Computed values

Within r2SCAN meta-GGA, tulameenite (FePt2Cu) is found to have a crystal density of 15.46 g/cc, an energy relative to competing phases of 21 meV/atom, a cohesive energy per atom of 5.29 eV/atom and a DOS at E_F of 0.29 per eV per atom. In the lab, FePt2Cu (P4/mmm) shows a density of 14.9 g/cm³ (tulameenite).
Ru2CoSn (space group Fm-3m) was studied in r2SCAN meta-GGA, where its crystal density equals 10.66 g/cc, its energy relative to competing phases equals 161 meV/atom, its cohesive energy per atom equals 5.05 eV/atom and its DOS at E_F equals 0.75 per eV per atom.
Within r2SCAN+U, Cs2LiMnO4 (space group Cmc21) is found to have a crystal density of 4.39 g/cc and an energy relative to competing phases of -3 meV/atom.
Ti2RuH2 (space group I4/mmm) was studied in r2SCAN meta-GGA, where its crystal density equals 6.52 g/cc, its energy relative to competing phases equals 66 meV/atom, its cohesive energy per atom equals 4.66 eV/atom and its DOS at E_F equals 0.29 per eV per atom.
Within DFT (PBE), KSmTe2 (space group Fd-3m) (treated as non-magnetic) is found to have a crystal density of 5.00 g/cc.
chromium monogermanide (space group Pnma) (treated as non-magnetic) was studied in r2SCAN meta-GGA, where its crystal density equals 7.47 g/cc, its cohesive energy per atom equals 3.41 eV/atom and its DOS at E_F equals 0.781 per eV per atom.
palladium chloride (space group C2/m) was studied in DFT (PBE), where its crystal density equals 2.91 g/cc, its energy relative to competing phases equals 27 meV/atom and its cohesive energy per atom equals 2.70 eV/atom. In the lab, PdCl2 (phase not stated) shows a cohesive energy of 2.83 eV per atom (heats of formation). In the lab, PdCl2 (rhombic, Pnnm) shows a density of 4 g/cm³.
Within r2SCAN meta-GGA, AgScF4 (space group I4/mcm) is found to have a crystal density of 5.00 g/cc and a cohesive energy per atom of 4.92 eV/atom.
Within r2SCAN meta-GGA, η2-CuAl is found to have a crystal density of 5.49 g/cc, an energy relative to competing phases of -13 meV/atom, a cohesive energy per atom of 3.98 eV/atom and a DOS at E_F of 0.19 per eV per atom. Experiment gives it a density of 5.31 g/cm³ (η).
Within r2SCAN meta-GGA, Mn5Ge3B (space group P63/mcm) is found to have a crystal density of 7.49 g/cc, an energy relative to competing phases of 60 meV/atom, a cohesive energy per atom of 3.96 eV/atom and a DOS at E_F of 0.34 per eV per atom.
Within r2SCAN+rVV10, KRe3O2N4 (space group Amm2) is found to have a crystal density of 8.07 g/cc, an energy relative to competing phases of 1 meV/atom and a cohesive energy per atom of 5.74 eV/atom.
Within DFT (PBE), germanium (space group I-43d) is found to have a crystal density of 5.88 g/cc, an energy relative to competing phases of 231 meV/atom, a cohesive energy per atom of 3.50 eV/atom and a DOS at E_F of 0.36 per eV per atom. Experiment gives Ge (Fd-3m) a cohesive energy of 3.88 eV per atom (sublimation energy). Experiment gives Ge (α, Fd-3m) a density of 5.32 g/cm³.
Within r2SCAN meta-GGA, Li4Pd (space group I4/m) is found to have a crystal density of 2.90 g/cc, an energy relative to competing phases of 8 meV/atom, a cohesive energy per atom of 2.29 eV/atom and a DOS at E_F of 0.28 per eV per atom.
LaSbTe (space group Pnma) was studied in DFT (PBE), where its crystal density equals 6.77 g/cc, its energy relative to competing phases equals -88 meV/atom, its cohesive energy per atom equals 4.39 eV/atom and its DOS at E_F equals 0.12 per eV per atom.
Sr2C3ON4(CO3) (space group P1) was studied in r2SCAN meta-GGA, where its crystal density equals 3.29 g/cc, its energy relative to competing phases equals 66 meV/atom and its cohesive energy per atom equals 5.91 eV/atom.
Within r2SCAN meta-GGA, FeCoIr2 (space group Pmma) is found to have a crystal density of 15.92 g/cc, an energy relative to competing phases of 47 meV/atom, a cohesive energy per atom of 5.98 eV/atom and a DOS at E_F of 0.60 per eV per atom.